DFT results

La$_5$Ga$_2$Sn in No. 140 was studied in PBEsol (remark: without LO-TO splitting), where its highest phonon wavenumber at q = 0 (without LO–TO splitting) equals 149 1/cm.